Calculated properties

diamond cubic Si in Fd-3m, Se on Si's site, charge +1, spin 1/2, about Td symmetry, nucleus: Si with 4 Si at 2.35 to 2.36 Å, 3.86 Å from the atom with the most spin, mean of 12 alike by PBEsol on HSE06 geometries => Voronoi spin population of the atom 0.006 electrons